Computed values

1. wurtzite MgS in P63mc: DFT-PBE D_calc 2.031 g/cm^3, average nearest-neighbor distance ⟨d_NN⟩ 2.463 Å, lattice parameter a 4.050 Å, c 6.486 Å, average nearest-neighbor distance at the 4-coordinate S site 2.465 Å; vs experiment: MgS (Fm-3m): density = 2.66 g/cm³ (calculated from X-ray cell)
2. ilmenite-type manganese metastannate, +1.5% uniaxial strain along [1-100], other dimensions held: DFT (LDA) calculated bandgap energy 0.00 eV
3. MgSnS2 in P4mm, tetragonal: rev-vdW-DF2 calculated bandgap energy 0.64 eV
4. InScY2N4 in R3m, rhombohedral: DFT-PBEsol calculated smallest direct gap 1.427 eV